DFT results

Task: estimate the r²SCAN result for Zr<sub>3</sub>O in #167.
Answer: 1D u<sub>rms</sub>(Zr) at 0 K 0.035 Å and 1D u<sub>rms</sub>(O) at 0 K 0.053 Å

Q: What does r²SCAN+rVV10 give for ZnGdCsSe<sub>3</sub> in #63?
A: The specific heat capacity at constant volume c<sub>V</sub> (T = 298 K) is 0.244 J g⁻¹ K⁻¹.

Q: What does r²SCAN give for Zr<sub>3</sub>Ca<sub>5</sub>F<sub>22</sub> in #18 (at 300 K)?
A: The intragrain lattice thermal conductivity along a for a grain size of 100 nm is 1.5 W/(m K), the b-axis lattice thermal conductivity of a single 100 nm grain is 1.4 W/(m K) and the intragrain lattice thermal conductivity along c for a grain size of 100 nm is 1.1 W/(m K).

Q: What does r²SCAN+rVV10 give for SrI<sub>2</sub> in #62 (at 300 K)?
A: The median phonon mean free path for heat conduction is 23 nm, the median group velocity of heat-carrying phonons is 1.4 km s⁻¹ and the median lifetime of heat-carrying phonons is 14 ps.

Task: estimate the r²SCAN+U and PBEsol+U result for Mo<sub>2</sub>TiBa<sub>3</sub>O<sub>9</sub> in #5.
Answer: C11 309 GPa, C12 101 GPa, C13 107 GPa, C22 294 GPa, C23 105 GPa and C33 301 GPa

Task: estimate the r²SCAN + SOC result for electrons in CaIn2O4 in Cmcm.
Answer: Seebeck coefficient α for a doping density of 1e+18/cm³ at 600 K -414 μV K⁻¹, Seebeck coefficient α for a doping density of 1e+19/cm³ at 600 K -223 μV K⁻¹ and Seebeck coefficient α for a doping density of 1e+20/cm³ at 600 K -76 μV K⁻¹

Q: What does r²SCAN + SOC give for negative charge carriers (e⁻) in GaSr<sub>2</sub>BaO<sub>4</sub>F in #140?
A: The maximum power factor per unit relaxation time (PF/τ) at 300 K is 2.6 ×10¹⁰ W/(m K² s), the maximum power factor per unit relaxation time (PF/τ) at 600 K is 7.2 ×10¹⁰ W/(m K² s) and the maximum power factor per unit relaxation time (PF/τ) at 900 K is 13 ×10¹⁰ W/(m K² s).

Task: estimate the r²SCAN result for SnTiO<sub>4</sub> in #109.
Answer: refractive index for light polarized perpendicular to the c axis 2.264 and n<sub>c</sub> 2.416

Q: What does r²SCAN give for Ca3GeS4 in Pmm2?
A: The largest linear electro-optic coefficient is 148 pm/V, the max. electro-optic FOM (n³r) is 2831 pm/V and the maximum electro-optic figure of merit n³r/ε (ε along the field) is 55.9 pm/V.

Q: What does r²SCAN+rVV10 give for ZnCd<sub>4</sub>Te<sub>5</sub> in #160 (remark: without LO-TO splitting)?
A: The highest phonon wavenumber at q = 0 (without LO–TO splitting) is 185 cm^-1.

Q: What does r²SCAN give for CaLa2S2F4 in I4/mmm?
A: The vib. free energy (50 K) is 39 meV atom⁻¹, the vib. free energy (100 K) is 37 meV atom⁻¹, the vib. free energy (200 K) is 23 meV atom⁻¹, the vib. free energy (298 K) is 0.0 meV atom⁻¹, the vib. free energy (600 K) is -115 meV atom⁻¹ and the vib. free energy (1000 K) is -326 meV atom⁻¹.

Task: estimate the r²SCAN+rVV10 result for CaAl2Si2-type Cd<sub>2</sub>BaAs<sub>2</sub> (at 300 K).
Answer: intragrain lattice thermal conductivity along a for a grain size of 100 nm 2.5 W/(m K), b-axis lattice thermal conductivity of a single 100 nm grain 2.5 W/(m K) and intragrain lattice thermal conductivity along c for a grain size of 100 nm 1.6 W/(m K)